Simulation summary

Eu2GdSbO6 (I4/m) by r2SCAN -> net spin moment 2.10 μB/atom
Y2MgMnC (P4/mmm) by r2SCAN -> net spin moment 0.00 μB/atom
monoclinic TlCo2O4 (P2/m, monoclinic) by r2SCAN+U -> net spin moment 0.00 μB/atom
tetragonal Cs2NpO2Cl4 (dicesium neptunyl tetrachloride) (I4/mmm, tetragonal) by r2SCAN+rVV10 -> net spin moment 0.11 μB/atom